Computed values

With DFT-r2SCAN, we obtain for ZrMoSi6 (space group P4/mmm, No. 123) (using the ZrMoAl6 cell parameters) a mean distance to the nearest neighbour of 2.727 Å and a mean distance from the Si site to its 12 nearest neighbours of 2.838 Å.

Calculations on La2CdO2 (space group I4/mmm, No. 139) (using the La2ZnO2 cell parameters) with DFT-PBEsol yield a mean distance to the nearest neighbour of 2.587 Å and a mean distance from the Cd site to its 22 nearest neighbours of 3.787 Å.